DFT results

According to r2SCAN+rVV10, In8As7P in F-43m has a magnetization M of 0.00 Bohr magnetons per atom.
According to r2SCAN+U, Cs2 Ni2 O12 Se3 in #198 has a magnetization M of 0.00 Bohr magnetons per atom.
At the r2SCAN+rVV10 level, I8 Rb6 Sn1 in #148 shows a magnetization M of 0.00 Bohr magnetons per atom.
At the DFT (PBEsol) level, Nb2 W1 Zr1 in #225 shows a magnetization M of 0.00 Bohr magnetons per atom.
At the r2SCAN meta-GGA level, P1 Re1 Ru1 in #62 shows a magnetization M of 0.00 Bohr magnetons per atom.
According to r2SCAN meta-GGA, TiV2Cu in P4/nmm has a magnetization M of 0.00 Bohr magnetons per atom.
At the r2SCAN+rVV10 level, As1 In1 Sn3 in #44 shows a magnetization M of 0.00 Bohr magnetons per atom.
At the r2SCAN meta-GGA level, Ba1 Br1 Si1 in #82 shows a magnetization M of 0.00 Bohr magnetons per atom.